DFT results

| compound | symmetry | system | functional | bulk elastic modulus [GPa] | experiment |
|---|---|---|---|---|---|
| CuIr₃ | Pm3̄m, #221 | - | PET-OMAD-S (machine-learned potential) | 297 | - |
| silicon-II | - | - | GFN1-xTB (tight binding) | 119 | Si (diamond, Fd-3m): bulk modulus 98 GPa |
| 3R-silver indium oxide | - | - | PBEsol | 125 | - |
| Mo₃N₄Zr | P6̄m2, #187 | - | SevenNet-0 (machine-learned potential) | 295 | - |
| barium carbonate (BaCO₃) | R3m, #160 | +4.5% axial strain in the [0001] direction | PBEsol | 49 | unstrained BaCO3 (witherite, Pnma): bulk modulus 50 GPa (diamond-anvil direct volume measurement) |
| thortveitite-type scandium disilicate | - | - | PET-OMAD-S (machine-learned potential) | 164 | - |
| hexagonal lanthanum oxysulfide | - | - | PET-OMAD-S (machine-learned potential) | 94 | - |
| rutile tin dioxide | - | - | PET-OMAD-S (machine-learned potential) | 182 | bulk modulus 203 GPa (polycrystal, 293 K, adiabatic) |
| MgPb₂S₃ | P3̄m1, #164 | - | LDA | 70 | - |
| MgPSn | P4/nmm, #129 | - | PBEsol | 59 | - |
| indium nitride (InN) | - | pressurized to 3 GPa | PBEsol | 150 | InN (wurtzite, P63mc) at ambient pressure: bulk modulus 139 GPa (from measured elastic constants) |
| hexagonal-diamond germanium | P6₃/mmc, #194 | starting from the lonsdaleite prototype | PBEsol | 66 | Ge (phase not stated): bulk modulus 77 GPa (powder, from equation-of-state fit, energy-dispersive X-ray diffraction) |
| AlB2-type niobium diboride | P6/mmm, #191 | - | PET-OMAD-S (machine-learned potential) | 253 | - |
| MoCu2Al | F-43m | - | PBEsol | 162 | - |
| Cs2AgBiBr6 | Fm-3m | - | PET-OMAD-S (machine-learned potential) | 25 | bulk modulus 27.3 GPa |
| CNNbTi | P4/mmm, #123 | - | PBEsol | 308 | - |
| AgIrW₂ | Pmm2, #25 | - | SevenNet-l3i5 (machine-learned potential) | 278 | - |
| antifluorite sodium selenide | - | - | PBEsol | 25 | - |
| LiRbS | P4/nmm, #129 | - | PBEsol | 27 | - |
| Cu₂InSn | P6̄m2, #187 | - | PBEsol | 92 | - |
| AgAl₂Cu | P4/mmm, #123 | - | PBEsol | 112 | - |
| cubic rubidium sulfide | - | - | PBEsol | 18 | - |
| TiWAlC | P-6m2 | - | PBEsol | 187 | - |
| IrO2 | P42/mnm | - | PET-OMAD-S (machine-learned potential) | 287 | - |
| I₂KLi | P4/mmm, #123 | - | PBEsol | 15 | - |
| Cu₂TaTi | Pmmm, #47 | - | r²SCAN | 164 | - |
| scandium monoselenide (ScSe) | P6₃/mmc, #194 | - | r²SCAN | 87 | - |
| CdS₂Zn | P4̄m2, #115 | - | PET-OMAD-S (machine-learned potential) | 68 | - |
| Co2P | Fm-3m | - | PBE | 222 | - |
| gallium phosphide (GaP) | - | under biaxial strain of +2.4% in the (001) plane | PBEsol | 76 | unstrained GaP (zincblende, F-43m): bulk modulus 88 GPa |
| AgCu₂Ru | P3m1, #156 | - | SevenNet-0 (machine-learned potential) | 118 | - |
| Ti2ZrC3 | I4/mmm | - | PET-OMAD-S (machine-learned potential) | 236 | - |